a Ge dangling bond bonded to two Si atoms and one Ge atom near the interface between SiO₂ and fully relaxed Si₀.₇₅Ge₀.₂₅(001) (1.4 Å into the Si0.75Ge0.25 from interface 1, total charge 0, reaction: Ge• + H2O → Ge-OH + H) was studied in DFT-HSE06 (remark: one path at one site in one model; the bonds that change differ from those named; the released atom ends up bonded, not free; more than one step, with one saddle converged; the products have a lower arrangement; not checked against measurements), where its reverse energy barrier equals 0.93 eV.
an added Pd atom in a-ZrB₂ (relaxed from the largest voids, site-averaged) was studied in RPBE on r²SCAN geometries (remark: the same calculation in r2SCAN missed its lab check; a learned potential made the glass; single hops understate the barrier to diffusion), where its smallest single-jump activation barrier equals 2.03 eV and its solution energy at the easiest hop's saddle against bulk Pd equals 1.67 eV.
Within optB88-vdW//rev-vdW-DF2, the reaction Ir(MeCp)(cod)* → Ir(cyclo[CCH2CH2CHCHCH2CH2CH])(MeCp)* + H* on Ir(211) precovered with 5.5 H per nm² (1.82 nm² cell, cod: 1,5-cyclooctadiene) (remark: the same calculation in rev-vdW-DF2 missed its lab check on clean surfaces' barriers; an adsorbate's ring lies on the surface, and has nearly left its metal; the barrier may be far too high, as the path may not begin at the reactant's lowest pose) is found to have a barrier height from the adsorbed reactant to the transition state of 0.87 eV.
Within r²SCAN on HSE06 geometries, the O vacancy adjacent to a Si-for-Hf substitution in o-HfO₂ in Pca2₁ (charge -1, spin 1/2, on the O site with 3 Hf at a mean 2.10 Å, about C1 symmetry, nucleus: Hf with 7 O at 2.07 to 2.26 Å, 3.15 Å from the atom with the most spin) (remark: the electron may be partly the host's own; the isotropic part lacks core polarization) is found to have an isotropic hyperfine coupling constant of ¹⁷⁷Hf of -5.15 MHz and a ¹⁷⁷Hf anisotropic hyperfine parameter b (A∥ = a + 2b) of 2.07 MHz.
Within r²SCAN+rVV10, a loss peak (mostly the antisymmetric N-H stretch of weakly hydrogen-bonded NH2 bonded to Si) in the infrared difference spectrum (after less before, reacting groups only, field normal to the surface, 20 cm-1 line width) of the step N-H* + HfCl4 → N-HfCl3* + HCl on NH₂/NH-terminated β-Si₃N₄(0001) (6.0 NH₂ nm⁻², 6.0 NH nm⁻²) (A_cell = 1.5 nm²) (remark: not checked against measurements; the product may have lower forms) is found to have an IR intensity loss per cell (equivalent single line of the same peak height) of 15 km/mol.
Within r²SCAN ΔSCF on r²SCAN+rVV10 geometries, a Cl atom (bonded to 2 La of the surface) of reacted SiH2Cl2 (split into ClH2Si (on La and O) and Cl (on La)) on bare hexagonal La₂O₃(0001) surface (surface coverage 0.83 nm⁻²) (remark: not checked against measurements; other products may be lower; a little less sure, as it converged slowly) is found to have a Cl 2p3/2 XPS chemical shift referenced to the Cl atom bonded to Si in the free SiH₂Cl₂ molecule of -4.04 eV and a final-state relaxation contribution to the Cl 2p3/2 chemical shift from chlorine bonded to silicon in the free SiH₂Cl₂ molecule of -1.74 eV.
SiHCl₃* dissociation into SiCl₃* and H* on the Si-terminated (112) surface of tetragonal WSi₂ with 12.9 preadsorbed O atoms per nm² (lateral cell area: 1.24 nm²) was studied in optB88-vdW//rev-vdW-DF2 (remark: not checked against measurements; the surface itself rearranges; may include a further rebuilding of the surface), where its reaction energy with each species adsorbed separately equals -0.32 eV.
Ca on Al's site next to Ca on Al's site in α-Al2O3 in R-3c (charge -1, spin 1/2, about C1 symmetry, nucleus: Ca with 6 O at 2.05 to 2.40 Å, part of the defect, 2.22 Å from the atom with the most spin) was studied in DD-PBE0 on HSE06 geometries, where its ⁴³Ca quadrupolar coupling constant CQ equals -5.50 MHz and its local spin population from Voronoi analysis equals -0.006 electrons.
A Te-for-O substitution in bixbyite In₂O₃ (spin state with total moment 0 μB for defect charge +2 and 1 μB for defect charge +1) was studied in DD-r²SCAN (remark: one charge is never the lowest (negative U); such values missed their lab check), where its vertical photoionisation energy for electron release from charge state +1 equals 2.11 eV.
A suspended (111)-oriented film, 0.87 nm in thickness, of orthorhombic TiSi₂ in Fddd (axes labelled so that a is shortest and c longest, 14-layer slab, both surfaces Si-terminated, cut plane 0.28 Å above the next Si layer, 4.4 N atoms/nm² in an ordered overlayer on the upper surface) was studied in DFT-r2SCAN, where its adsorbate height h_N measured from the film's topmost atom equals -0.12 Å, its shortest N–Si adsorbate–substrate distance equals 1.72 Å and its shortest N–Ti adsorbate–substrate distance equals 2.01 Å.
An O atom (bonded to 3 In and 1 Zn; 3.56 Å from the defect) at an O vacancy holding one H (charge +1; as H on metal; the missing O was bonded to 2 In and 2 Zn; nearest metals Zn at 2.0 Å, In at 2.3 Å, In at 2.3 Å, Zn at 3.0 Å and Zn at 3.1 Å) in amorphous oxide with a metal composition of In:Ga:Zn = 2:1:3 was studied in DFT-r2SCAN (remark: not checked against measurements; a learned potential made the glass; without the cell's charged background, about 0.2 eV higher per unit of positive charge; with the core hole its sign may differ), where its O 1s binding energy shift in the initial-state approximation, relative to the O mean in the pristine film equals 0.01 eV and its O 1s BE shift (initial state only, same atom, defective minus pristine) equals 0.05 eV.
a single P adatom on clean AlN(101̄0) was studied in r²SCAN+rVV10 (remark: this method missed its lab check on barriers; the search for paths was incomplete; assumes that the spin changes freely along the path), where its lowest hopping diffusion barrier equals 1.318 eV.
Within DFT-r2SCAN, the substitutional-interstitial Mn-C pair (Mn on the Co site) in cubic Co in Fm3̄m (108-site supercell, pair separation 3.06 Å, 3 common host neighbors, C coordinated by 6 Co) is found to have a nearest C–Co separation of 1.86 Å.
oxygen-deficient ferroelectric o-phase Hf₀.₅Zr₀.₅O₂ (Pca2_1), uncompensated, O-site vacancy fraction 1.56% (film orientation (111), +2% biaxial strain, single quasi-random Hf₁₆Zr₁₆O₆₃ supercell, lowest unconstrained path located for switching 32 formula units) was studied in HSE06 on r²SCAN+rVV10 geometries (remark: the saddle is unconfirmed), where its calculated bandgap (at the transition state) equals 2.4 eV.
S on O's site near the interface of amorphous Al2O3 on monolayer MoS2 (6.6 Å into the amorphous Al2O3 from interface 1, at a site bonded to 3 Al) was studied in HSE06+D3(BJ) (remark: one site in one model), where its net spin magnetic moment in charge state 0 equals 0.00 μB, its nearest-neighbor distance of the S atom, to Al, charge state 0 equals 2.177 Å and its IAO charge of the S atom, charge state 0 equals -0.35 e.
An O atom (neighbours Ga at 1.98 Å (which has 4 O), In at 2.05 Å (4 O), In at 2.06 Å (5 O), Zn at 2.11 Å (4 O); 1.87 Å from the defect) at an O vacancy (charge +2; the missing O was bonded to 3 In and 1 Zn; nearest metals Zn at 2.1 Å, In at 2.3 Å, In at 2.4 Å, In at 2.6 Å and Ga at 3.8 Å) in amorphous In-Ga-Zn oxide (In:Ga:Zn = 3:1:1) was studied in HSE06 ΔSCF on r²SCAN geometries (remark: not checked against measurements; a learned potential made the glass; without the cell's charged background, about 0.2 eV higher per unit of positive charge), where its EB(O 1s) − ⟨EB(O 1s, defect-free film)⟩ equals 1.56 eV.
Within DFT-PBEsol, the step along [011] on the (100) surface of Pt in Fm-3m (unreconstructed, one layer high, from the vicinal (3 -1 1) surface with terraces 4.2 Å wide, for the Pt atom with 10 neighbours within 3.32 Å) is found to have an atomic shift from the bulk-truncated position perpendicular to the vicinal plane (positive toward the vacuum) of 0.12 Å, a mean bond strain with respect to the bulk crystal of 0.2 % and a centre of the occupied d band (εd − EF) of -2.99 eV.
layered hexagonal (held flat) GaN with Zn on 25% of the cation sites and W on 8.33% of the cation sites (stress-free, one quasi-random Ga32Zn12W4N48 cell) was studied in r²SCAN+rVV10, where its ECN(Ga) equals 3.5, its mean interatomic distance from Ga to its bonded neighbors equals 1.942 Å, its ECN(W) equals 4.0, its mean interatomic distance from W to its bonded neighbors equals 1.917 Å, its ECN(Zn) equals 3.6 and its mean interatomic distance from Zn to its bonded neighbors equals 2.020 Å.
interstitial H near the interface of SiO2 on relaxed Si0.25Ge0.75(001) (8.7 Å from interface 1 on the Si₀.₂₅Ge₀.₇₅ side, q = +1: bonded to 1 Ge and 1 Si, q = -1: bonded to 1 Si) was studied in DFT-HSE06 (remark: one site in one model; a metastable level; its depth differs with its charge; this method missed its lab check; includes rebonding), where its vertical charge transition level above the Si₀.₂₅Ge₀.₇₅ VBM (charge +1 → 0) equals 0.76 eV, its E(q = 0, geometry of q = +1) − E(q = 0, relaxed geometry) equals 0.12 eV, its vertical charge transition level above the Si₀.₂₅Ge₀.₇₅ VBM (charge 0 → +1) equals 0.50 eV, its E(q = +1, geometry of q = 0) − E(q = +1, relaxed geometry) equals 0.13 eV and its ΔQ between the relaxed geometries of charge states +1 and 0 equals 8.8 amu^½ Å.
Within rev-vdW-DF2//r²SCAN+rVV10, the etch step *NbBr2 + *Br → NbBr3(g) (the Nb is an adatom, and takes Br from the terrace) on Nb(110) with its terrace covered by 0.8 Br per nm² (A = 1.23 nm² per surface cell) (remark: not checked against measurements; a higher saddle may lie on the way; the open-shell product is less sure) is found to have an Ea,overall (largest rise from any state to a later one, incl. desorption) of 6.12 eV.
Within r²SCAN on HSE06 geometries, an O self-interstitial adjacent to a Si-for-Hf substitution in ZrHfO₄ in Pc (polar orthorhombic phase, Hf and Zr in alternate (001) planes, charge -1, spin 1/2, about C1 symmetry, nucleus: O with 1 O at 1.98 Å, 1 Hf at 2.04 Å and 2 Zr at 2.16 to 2.20 Å, 1.98 Å from the atom with the most spin) (remark: this charge is never the stable one) is found to have a nuclear quadrupole coupling constant of ¹⁷O of -6.15 MHz and a local spin population from Voronoi analysis of 0.449 electrons.
Within ωB97M-V/SMD//B3LYP-D4, the transition state in the aqueous cleavage of the Si-H bond of SiH(CH3)2-H (a cluster model of hydrogen-rich SiC or SiCO) by HF (3 further explicit waters, etchant at 1 mol/L, direct path with no adduct; at this point: Si-F forms, Si-H breaks and 4 H transfers) is found to have a Wiberg index of the scissile Si–H bond to the leaving group of 0.61, a charge of the central Si in Knizia's intrinsic atomic orbital scheme of 1.15 e, an IAO charge q(H) of the leaving atom of -0.33 e and a Wiberg bond index of the forming Si–F bond of 0.32.
Within DFT-r2SCAN, substitutional P on the Si site with added H near the SiO₂/4H-SiC{0001} interface (3.2 Å deep in 4H-SiC, interface 1, Si-face (0001) 4H-SiC/SiO₂) (remark: one site in one model; not checked against measurements) is found to have a H binding energy at fixed charge state q = +1 (free-atom reference, positive = bound) of 0.23 eV, a H binding energy at fixed charge state q = 0 (free-atom reference, positive = bound) of 2.06 eV, an E_bind(H) (isolated-atom reference, exothermic positive, EF at midgap of 4H-SiC) of 0.44 eV and an energy gain on capture of a neutral H atom from vacuum (Fermi level at the 4H-SiC conduction-band minimum, positive if exothermic) of 1.74 eV.
Within HSE06-D3(BJ)//r²SCAN+rVV10, the reaction Li* + F* + N2H4(g) → Li vacancy + LiF(N2H4)(g) at a top Li atom (originally bonded to 5 F) on (100) LiF surface (A = 1.18 nm² per surface cell) (remark: not checked against measurements) is found to have an energy change of the overall reaction per etched atom of 3.19 eV.
Within LAK on r²SCAN geometries, an O atom (bonded to 2 In and 1 Ga; 3.81 Å from the defect) at interstitial H (charge -1; as a hydroxyl; nearest metals Ga at 2.5 Å, In at 2.7 Å, Ga at 2.8 Å, Ga at 3.0 Å and In at 3.1 Å) in amorphous In-Ga mixed oxide with a molar In-to-Ga ratio of 1:2 (remark: such values missed their lab check; a learned potential made the glass; metals trap two of the electrons, and in HSE06 such forms are almost never as stable as charge +1) is found to have a C_Q(¹⁷O) of 4.99 MHz.
the short-circuited Ru(0001)/Pca2_1-Hf₀.₅Zr₀.₅O₂(111)/Ru(0001) heterostructure (6 cation planes thick, ordered alloy, hcp Ru strained to fit the film, abrupt single-domain model, polarization counted from cubic fluorite, with Sc in place of all the outermost cations and 1/2 O removed for each outermost cation at its top interface, polarized toward the top interface) was studied in PBEsol on r²SCAN+rVV10 geometries (remark: the same calculation in HSE06 missed its lab check), where its conduction-band offset from the electrode Fermi level (P away from the interface) equals 1.55 eV, its electron barrier height for polarization directed toward the interface equals 1.86 eV, its hole barrier height for polarization directed away from the interface equals 2.44 eV and its hole Schottky barrier height with polarization pointing toward the interface equals 2.13 eV.
Within RPBE, a lone W adatom on the Ag-alloyed Ta(110) surface, with Ag in 25% of top-layer sites (remark: not checked against measurements; the added element's arrangement is assumed) is found to have a lowest hopping diffusion barrier of 1.363 eV.
An O atom (bonded to 2 In and 1 Ga; 3.31 Å from the defect) at an O vacancy with one H 3.4 Å away (charge -1; as H on metal; the missing O was bonded to 3 In and 1 Ga; the metals nearest to the vacant site are In at 1.5 Å, In at 2.0 Å, Ga at 2.2 Å, In at 3.3 Å and Ga at 3.6 Å) in amorphous In-Ga mixed oxide with a molar In-to-Ga ratio of 1:1 was studied in DFT-r2SCAN (remark: not checked against measurements; a learned potential made the glass; metals trap two of the electrons, and in HSE06 such forms are almost never as stable as charge +1; without the cell's charged background, about 0.2 eV higher per unit of positive charge; with the core hole its sign may differ), where its O 1s binding energy shift in the initial-state approximation, relative to the O mean in the pristine film equals -0.44 eV and its O 1s BE shift (initial state only, same atom, defective minus pristine) equals -0.24 eV.
Within HISS, S substituting for O near the interface of amorphous HfO₂ on single-layer MoS₂ (5.5 Å into the amorphous HfO2 from interface 2, at a site bonded to 3 Hf, Fermi level at the VBM of monolayer MoS2, against orthorhombic S8 and O2 molecules) (remark: one site in one model; not checked against measurements) is found to have a ΔEf, charge state +3 of 0.07 eV, a ΔEf, charge state +1 of 3.52 eV and a ΔEf, charge state 0 of 4.76 eV.
GaN with dual cation substitution by Be (8.33%) and Sn (8.33%) in the layered-hexagonal (h-BN-type) phase, layers held planar (zero stress, one Ga₄₀Be₄Sn₄N₄₈ special quasirandom structure (SQS)) was studied in r²SCAN+rVV10, where its ECN(N) equals 3.3 and its mean interatomic distance from N to its bonded neighbors equals 1.915 Å.
Within DFT-r2SCAN, a Sc-for-Si substitution in orthorhombic Ni₂Si in Pnma (chemical potentials bounded by the elemental phases or spontaneous vacancy formation, competing compounds not considered) (remark: not checked against measurements) is found to have a solution energy of Sc under Ni-rich conditions, relative to bulk Sc of -0.93 eV and a solution energy of Sc under Si-rich conditions, relative to bulk Sc of 0.65 eV.
Within r²SCAN+rVV10 on rev-vdW-DF2 geometries, an ordered monolayer of the thiol C8H18S (R-SH → RS* + ½ H2, R = octyl) on bare WC(0001), ending in W (5.47 molecules per square nanometre, with 2 in the computational cell) (remark: not checked against measurements) is found to have a reaction energy per molecule relative to the uncoated surface and gas-phase molecules (negative = favorable) of -2.84 eV and a work function Φ of the uncoated substrate of 5.15 eV.